Calculated properties

RbMn4CrS8 (space group Cm) was studied in PBEsol, where its mean distance from Cr to its 6 nearest neighbours equals 2.355 Å and its mean distance from Mn to its 6 nearest neighbours equals 2.321 Å.
A neutral Sn-on-Br antisite (next to 2 Sn) in KSnBr3 (space group Cmcm) (30-atom cell) was studied in HSE06, where its calculated widest gap near the Fermi level equals 0.649 eV, its calculated gap between filled and empty levels equals 0.566 eV, its net spin moment of the cell equals 1 μB and its largest spin moment on one atom equals 0.216 μB.
Hg2Zn3SeTe4 (space group R3m) was studied in HSE06, where its formation energy equals -0.49 eV/atom.
Within HSEsol+SOC, a (10-11) film of ZrGe2O6 (about 12 Å thick (on the ordered crystal's own axes), with S for the outermost O) is found to have an ionization energy of 7.25 eV.
Within PBEsol, substitutional indium on the gallium site (In_Ga) (5-fold site) in LaGa6 (space group P4/nbm) (1 in 24) is found to have a density of states within about 0.4 eV of the Fermi level of 0.249 states/eV per atom.
Within PBEsol, the BaAu3Si (11-20) surface (space group R3m) (10.1 Å film) (remark: doubtful: the cells may differ in a second way, such as a distortion that only some of them made, so their differences needn't come from the stated change) is found to have a work function of 3.96 eV.
Substitutional lead on the aluminum site (Pb_Al) in Cu9GaAl2 (space group P4/mmm) (1 in 8) was studied in PBEsol, where its density of states within about 0.4 eV of the Fermi level equals 0.291 states/eV per atom.
Within PBEsol, substitutional vanadium on the cadmium site in Cd2GeAs4 (space group Pnma) (1 in 8) is found to have a substitution energy of 0.69 eV.